Simulation summary

According to PW6B95-D3(BJ)//ωB97X-D3(BJ), the bimolecular gas-phase addition step HCl + MoO<sub>2</sub>I<sub>2</sub> → MoO(OH)ClI<sub>2</sub> (remark: not checked against measurements; part of the path wasn't followed, so the barrier may be higher) has an activation enthalpy ΔH‡ at 298 K for the singlet pathway from isolated reactants of 51.0 kJ/mol.

According to HSE06 on r2SCAN geometries, an O atom (bonded to 1 In, 1 Ga and 1 Zn at 1.80 to 2.10 Å) in low-density amorphous InGaZnO<sub>4</sub> (5.24 g/cm³) (defect-free, melt-quenched sample 2) (remark: such values missed their lab check; a learned potential made the glass) has a ¹⁷O QCC (C_Q) of 4.95 MHz.

At the PBEsol + dilute-defect thermodynamics with r2SCAN vibrations level, Si vacancy in HfSi2 in Cmcm (site of multiplicity 4 and symmetry m2m, lowest such form found) (remark: the same calculation in r2SCAN missed its lab check on diffusion in compounds) shows a log10 of the equilibrium defect concentration per lattice site at 400 °C in the stoichiometric crystal of -6.7, a log10 c<sub>eq</sub> (per lattice site) at 400 °C, Hf-rich by 0.2 at.% of -2.2 and a log10 c<sub>eq</sub> (per lattice site) at 400 °C, Si-rich by 0.2 at.% of -8.9.

According to PBE0-D3(BJ)//ωB97X-D3(BJ), the appearance of Br⁺ from gaseous SOBr under electron impact (co-products: SO + 2 e⁻) (remark: not checked against measurements) has a thermochemical threshold E<sub>th</sub>(0 K) of 13.66 eV.

According to HSE06, the N interstitial (N<sub>i</sub>) in 4H-carborundum (total magnetic moment 1 μB for q = 0 and 0 μB for q = -1, metastable configuration at q = 0) has a (0/-) acceptor level above the valence band of 1.80 eV and a (0/-) acceptor level below the conduction band of 1.34 eV.

According to transition-state theory on ωB97M(2)//PBE0-D3(BJ), the gas-phase reaction MoOF3 + NH3 → MoOF2(NH2) + HF (remark: not checked against measurements; the saddle lies below the separated products; the barrier from the reactants' complex may be much higher) has a log10(k′/s⁻¹), with k′ the pseudo-first-order rate constant at 100 Pa co-reactant and 200 °C of 0.1, a log10(k′/s⁻¹), with k′ the pseudo-first-order rate constant at 100 Pa co-reactant and 300 °C of 0.5 and a log10(k′/s⁻¹), with k′ the pseudo-first-order rate constant at 100 Pa co-reactant and 400 °C of 0.9.

At the r2SCAN+rVV10 level, polar orthorhombic (Pca21) ZrO2 with Ga on 6.25% of the cation sites and compensating vacancies on 1.56% of the O sites ((111) film at -1% biaxial strain, one quasi-random Zr30Ga2O63 cell, single domain, axis 1 the long one and 3 along the polarization as counted from fluorite) (remark: the polar phase is strongly distorted) shows a frozen-ion elastic constant C33 of 451 GPa.

According to HSE06, a Mg substitutional on Hf (MgHf) in monoclinic hafnium dioxide (charge -1, spin 1/2, about C1 symmetry, nucleus: O with 2 Hf at 2.16 to 2.23 Å and 1 Mg at 2.17 Å, with the most spin) (remark: this charge is never the stable one) has a smallest-magnitude principal value of the ¹⁷O hyperfine tensor of 82.3 MHz, an intermediate-magnitude principal value of the ¹⁷O hyperfine tensor of 83.0 MHz, a ¹⁷O principal hyperfine coupling constant (largest in magnitude) of -298 MHz and a core spin-polarisation contribution to A<sub>iso</sub>(¹⁷O) of 108 MHz.

At the PBEsol level, Ag/Ru(0001) (single adatom) (unreacted on the surface) (remark: the same calculation in r2SCAN+rVV10 missed its lab check) shows an energy required to remove the adatom from the surface to vacuum as a free atom of 2.95 eV.

According to B2GP-PLYP-D3(BJ)//ωB97X-D3(BJ), the gas-phase dissociative ionization e⁻ + BBr3(OMe2) → BBr3⁺ + Me2O + 2 e⁻ (remark: not checked against measurements) has a thermochemical threshold E<sub>th</sub>(0 K) of 10.90 eV.

At the rev-vdW-DF2 level, the reaction CpH* → (Cp)* + H* on Ir(111) shows a TS C···H distance (bond cleavage) of 1.46 Å, an abs(ν<sub>imag</sub>) at the TS, rigid slab of 732 1/cm, a q<sub>Bader</sub>(ads) at the TS of -0.01 e and a zero-point vibrational energy correction to the forward reaction barrier of -0.14 eV.

According to r²SCAN, an O atom (bonded to 1 Ga and 2 Zn; 2.92 Å from the defect) at interstitial H (charge -1; as a hydroxyl; nearest metals Zn at 2.4 Å, Ga at 2.6 Å, Ga at 2.7 Å, Zn at 3.0 Å and Ga at 3.0 Å) in In-Ga-Zn oxide (amorphous, 1:1:2 metal atomic ratio) (remark: such values missed their lab check; a learned potential made the glass; metals trap two of the electrons, and in HSE06 such forms are almost never as stable as charge +1; the sign means little, as η is near 1) has a ¹⁷O QCC (C_Q) of 4.49 MHz and a quadrupolar asymmetry of 0.91.